DFT results

## LiRhBi2 [P-3m1]
r2SCAN results
energy of formation: -0.32 eV/atom